crystal, symmetry, system, method, remark, result
C, Fd-3m, "La on C's site, charge +1, no free-carrier scattering, 1e20 defects/cm³", r2SCAN + T-matrix and Boltzmann transport, this method missed its lab check on dopants that give free carriers, mean phonon-defect scattering rate (4 THz) 21 ns⁻¹; mean phonon-defect scattering rate (6 THz) 410 ns⁻¹; mean phonon-defect scattering rate (8 THz) 330 ns⁻¹; mean phonon-defect scattering rate (12 THz) 76 ns⁻¹; mean phonon-defect scattering rate (16 THz) 140 ns⁻¹; mean phonon-defect scattering rate (24 THz) 180 ns⁻¹
[Al(C5H7O2)(OH)(H2O)3]+ in water, -, "octahedral, singlet, ligand bound by 2 carbonyl O; ligand, in any protonation state: acetylacetonate", ωB97M-V/SMD//B3LYP-D4 with 12 explicit outer waters, -, total intrinsic atomic orbital charge on the outer waters 0.27 e
a-In–Ga–Zn–O with cation ratio In:Ga:Zn = 2:1:2, -, "O atom (neighbours Ga at 1.86 Å (which has 4 O), Zn at 1.88 Å (4 O), In at 2.10 Å (5 O)), sample 2, generated by quenching, no defect introduced, smeared by 1 eV, energy axis anchored to the peak position measured for ZnO", r2SCAN with a full core hole, not checked against measurements; a learned potential made the glass, peak cross-section of the O K-edge absorption (1st of 3 peaks) 1.08 Mb; peak cross-section of the O K-edge absorption (2nd of 3 peaks) 1.17 Mb; peak cross-section of the O K-edge absorption (3rd of 3 peaks) 0.55 Mb
a-In–Ga–Zn–O with cation ratio In:Ga:Zn = 1:1:2, -, "Zn atom (bonded to 4 O; 3.22 Å from the defect) at an O vacancy holding one H (charge +1; as H on metal; the missing O was bonded to 2 In and 2 Zn; nearest metals In at 1.9 Å, Zn at 2.5 Å, In at 2.6 Å, Zn at 3.0 Å and Zn at 3.4 Å)", r²SCAN, such values missed their lab check; a learned potential made the glass, quadrupole coupling C_Q of ⁶⁷Zn 27.8 MHz; field-gradient asymmetry η 0.37